isolated In atom on suspended defect-free single-layer 2H-MoS2, strained 4% biaxially in tension, at its landing site | r2SCAN+rVV10 (remark: the spin state depends on the k-mesh) | Hirshfeld spin moment of In 0.00 μ_B | N↑ − N↓ 1 μ_B